Computed values

We ran rev-vdW-DF2//r2SCAN+rVV10 on the reaction O-H* + HfCl4 → O-HfCl3* + HCl at a full inhibitor layer of benzenethiol (bound by PhSH + OH* → C6H5S* + H2O; 4.2 per nm²) on amorphous HfO$_{2}$ with 6.7 OH/nm² (1.19 nm² surface unit cell) (remark: not checked against measurements; from a constrained structure, not a true saddle; one patch of a glass that a learned potential made; other bonds change too) and found that its E$_{TS}$ − E(separated reactants) is 1.51 eV, its E$_{a}$ from the adsorbed state is 1.81 eV and its transition-state energy difference between the inhibited and uninhibited surfaces (inhibited − uninhibited, each at its best site) is 2.82 eV.

When the gas-phase dissociative electron attachment e⁻ + AsH2(OSiMe3) → AsH2 + OSiMe3⁻ is calculated with B2GP-PLYP-D3(BJ)//ωB97X-D3(BJ) (remark: not checked against measurements), the thermodynamic threshold energy at 0 K is 0.54 eV.

When interstitial H next to interstitial H in α-Al2O3 (space group R-3c) (charge -1, spin 1/2, about C1 symmetry, nucleus: O with 4 Al at 1.86 to 2.11 Å and 1 H at 2.02 Å, 2.02 Å from the atom with the most spin) is calculated with PBEsol on HSE06 geometries (remark: this charge is never the stable one), the isotropic ¹⁷O hyperfine constant A$_{iso}$ is -37.0 MHz, the electron–nuclear dipolar coupling constant T for ¹⁷O (A∥ = A$_{iso}$ + 2T) is -10.9 MHz, the quadrupolar coupling constant χ of oxygen-17 is 1.84 MHz and the site spin magnetisation (Voronoi-cell integration) is 0.063 electrons.

When the reaction Ni(dmap)2(g) + 1/2 Si2H6(g) → NiSi(s) + 2 CH3N(CH3)CH2C(CH3)O(g) + 5/2 H2(g) (dmap: 1-dimethylamino-2-propoxide) is calculated with r2SCAN+rVV10//rev-vdW-DF2 (remark: this method missed its lab check, putting depositions too far uphill), the ΔE$_{rxn}$ (electronic) is 0.18 eV, the reaction free energy ΔG(T = 200 °C, p$_{i}$ = 1 bar for each gas) is -2.55 eV, the reaction free energy ΔG(T = 300 °C, p$_{i}$ = 1 bar for each gas) is -3.03 eV and the reaction free energy ΔG(T = 400 °C, p$_{i}$ = 1 bar for each gas) is -3.53 eV.

We ran harmonic transition-state theory on optB88-vdW//rev-vdW-DF2 on the reaction Mo(NH2)F5* → Mo(NH)F5* + H* on Mo/N-terminated β-Mo2N(001) (remark: the same calculation in rev-vdW-DF2 missed its lab check on barriers) and found that its log₁₀ of the forward rate constant k$_{f}$ (s⁻¹) at 200 °C is 1.4, its log₁₀ of the forward rate constant k$_{f}$ (s⁻¹) at 300 °C is 3.5, its log₁₀ of the forward rate constant k$_{f}$ (s⁻¹) at 400 °C is 4.9 and its 300 °C reverse rate constant per site at unit coverages, log10(k/s⁻¹) is 1.7.

We ran HSE06 on r2SCAN+rVV10 geometries on an SnS-type monolayer of GeS (at +4% strain along the armchair axis with the other axis held, relaxed from a polar start) (remark: not checked against measurements) and found that its valence-band maximum (VBM) at Γ vs. vacuum above the slab is -5.637 eV and its conduction band edge E$_{c}$ at 0.75 of the Γ–Y distance from the zone center, relative to the vacuum level on the upper side is -3.135 eV.

We ran ωB97X-D3(BJ) on gaseous BMe2(NSi2H6)⁻ (doublet, anion of: (disilylamino)dimethylborane) (remark: the ion is at best metastable) and found that its zero-point energy is 3.591 eV.

When the reaction cyclo[CH2CH2CH2CH2CH]* → cyclo[CH2CH2CH2CHCH]* + H* on Rh(111) is calculated with r2SCAN+rVV10//rev-vdW-DF2 (remark: not checked against measurements; the slab's lower magnetic state isn't used), the reaction energy with each species adsorbed separately is -0.59 eV.

When 1/2 Re$_{2}$(CO)$_{10}$(s) → ReC$_{5}$O$_{5}$(g) (molecular crystal, sp. gr. C2/c, Z(primitive) = 2) is calculated with r2SCAN-D4//rev-vdW-DF2 (remark: the same calculation in rev-vdW-DF2 missed its lab check on differences between like compounds), the ΔE$_{sub}$ (static, no vibrations) is 158.8 kJ mol⁻¹ and the molar enthalpy of sublimation at T = 298 K is 152.8 kJ mol⁻¹.

We ran PBEsol on an Ru(0001)/a-Ti$_{3}$SiN$_{4}$/Ru(0001) sandwich with a roughly 10 Å melt-quenched Ti$_{3}$SiN$_{4}$ layer between hcp Ru electrodes (minimum-energy sample out of 3 small ones, bottom layer first, close-packed directions ∥) (remark: the same calculation in r2SCAN missed its lab check; a learned potential made the glass) and found that its rigid W$_{sep}$ at the weakest rigid cut is 3.93 J m-2, its relaxed work of separation at the weakest rigid cut is 2.94 J m-2, its W$_{sep}$ (rigid), lower Ru to Ti$_{3}$SiN$_{4}$ is 3.93 J m-2 and its rigid W$_{sep}$ of the interface between Ti$_{3}$SiN$_{4}$ and upper Ru is 4.39 J m-2.

We ran transition-state theory on rev-vdW-DF2//r2SCAN+rVV10 on MoCl5 adsorbed on a full inhibitor layer of ethanol (bound by EtOH + OH* → C2H5O* + H2O; 5.6 per nm²), less one molecule per cell, on Cu$_{2}$O(100) slab with 5.6 bridge-bonded OH per nm² (native Cu oxide model) (lateral cell area 1.43 nm², under 10 Pa of gas) (remark: not checked against measurements; with estimated vibrations) and found that its log10 of the equilibrium fractional coverage by the intact molecule at 400 °C, ignoring reactions is -5.5.

When HCO(ads) → CO(ads) + H(ads) on the Pt(111) surface is calculated with RPBE//rev-vdW-DF2 (remark: not checked against measurements), the reaction energy with each species adsorbed separately is -0.85 eV.

We ran HSE06 on an O–C defect pair (O$_{C}$–C$_{Si}$) in 3C-carborundum (space group F$\bar{4}$3m) (ground-state configuration in each charge state) (remark: not checked against measurements) and found that its lowest diagonal component of the elastic dipole tensor in its principal axes, for charge state +1 and a Fermi level at the valence band edge (positive if it swells the crystal) is -21.4 eV, its intermediate principal double-force moment of the defect (elastic dipole, positive = expansive), charge +1, Fermi level at the top of the valence band is -21.4 eV and its maximum eigenvalue of the elastic dipole tensor P$_{ij}$ for q = +1 and E$_{F}$ = E$_{VBM}$ (positive = expansive) is 6.8 eV.

When outward diffusion of N at the Al(111) surface (2.0 N atoms/nm², from its most stable site up to 2.15 Å deep to that on the surface) is calculated with RPBE on rescaled rev-vdW-DF2 geometries (remark: a lower route may have been missed), the overall classical barrier height (ZPE excluded) is 1.01 eV.

We ran r2SCAN+rVV10 on the reaction Al(dmae)* + F* + Hdmae(g) → Al(dmae)2* + HF(g) (dmae = 2-dimethylaminoethoxide) at a top Al atom (originally bonded to 6 F) on α-AlF3(01-12) at its sixfold site (1.92 nm² cell) (remark: not checked against measurements; crowded by its periodic images) and found that its ΔE$_{rxn}$ for the ligand-uptake step is -0.32 eV.

We ran PBEsol at r2SCAN's lattice on As on Si's site next to C on Si's site in diamond cubic Si (space group Fd-3m) (charge -1, C3v symmetry, local vibrational mode: the only one, 2-fold degenerate) and found that its vibrational wavenumber in the harmonic approximation using a cell with 64 sites and a single k point is 790 cm^-1.

When Nb lattice sites left vacant at random in niobium disilicide (space group P6$_{2}$22) (3.2 defects per 100 lattice sites, i.e. 10% of the Nb sublattice, static lattice, directionally averaged) is calculated with PBEsol + Kubo-Greenwood (remark: not checked against measurements), the electrical resistivity in the T → 0 limit is 173 μΩ·cm and the residual resistivity per unit defect concentration is 54 μΩ cm per % of sites.

When gaseous GaH2(NH2) (name: amidodihydridogallium) is calculated with binary-encounter-Bethe (BEB) theory on Hartree-Fock orbitals with an ωB97M-V threshold (remark: not checked against measurements), the total electron ionization (EI) cross-section maximum is 6.40 Å² and the electron impact energy at maximum σ$_{ion}$ is 75 eV.

We ran r2SCAN+rVV10 on rev-vdW-DF2 geometries on an ordered monolayer of the carboxylic acid C19H38O2 (R-COOH → RCOO* + ½ H2, R = octadecyl) on bare Cu(111) (5.21 molecules per nm², 2 per cell) (remark: this kind of calculation missed its lab check; such changes were mostly too negative) and found that its work function shift relative to the uncoated surface is -1.08 eV.

When an O vacancy with 2 added H near the a-SiO$_{2}$/a-InGaZnO$_{4}$ interface (model 2) (0.5 Å from interface 2 on the amorphous InGaZnO$_{4}$ side) is calculated with r2SCAN (remark: one site in one model; one charge is only metastable; the glass itself may hold the carrier; the passivant doesn't stay bonded at the defect; a nearby site is lower; a lower state of another sort isn't counted; includes a wider rearrangement of the stack; an unsure charge correction; the same calculation in HSE06 missed its lab check), the +4/+2 trap level above the valence band edge of amorphous InGaZnO$_{4}$ is 1.52 eV.

We ran r2SCAN on r2SCAN+rVV10 geometries on a nitrogen vacancy located in the (10$\bar{1}$0) 180° domain wall of wurtzite-structure AlN (IDB* boundary (zigzag), defect carrying charge +1, sheet density of one defect per 185 Å², wall translated with a flat profile) (remark: not checked against measurements) and found that its total barrier to moving the same area of domain wall with no defect present is 6.017 eV.

We ran DD-r2SCAN on a Zr vacancy (V$_{Zr}$) in baddeleyite (zirconium oxide) (total magnetic moment 0 μB for q = -2 and 1 μB for q = -3, metastable configuration at q = -3) (remark: one charge is never the lowest (negative U); one vibration describes it poorly; from an extrapolated curve; such values missed their lab check) and found that its electron–phonon coupling strength (Huang–Rhys factor) in charge state -2, from the geometry of charge state -3 is 42 and its electron–phonon coupling strength (Huang–Rhys factor) in charge state -3, from the geometry of charge state -2 is 120.

When an O atom (bonded to 4 Zn at 1.96 to 2.00 Å) in amorphous InGaZnO$_{4}$ (sample 8, generated by quenching, no defect introduced) is calculated with HSE06 on r2SCAN geometries (remark: such values missed their lab check; a learned potential made the glass), the ¹⁷O quadrupole coupling constant (C_Q) is 1.69 MHz.

We ran r2SCAN+rVV10 on Si-doped, O-deficient polar orthorhombic Pca2_1 HfO$_{2}$ with Si on 3.12% of cation sites and uncompensated vacancies on 1.56% of O sites (0 GPa, one Hf$_{31}$SiO$_{63}$ quasirandom supercell, spatially uniform +P to −P switching, cross-plane oxygen motion through Pbcm) and found that its V/N$_{cation}$ at the transition state is 32.01 Å³ and its computed energy band gap (at the transition state) is 1.7 eV.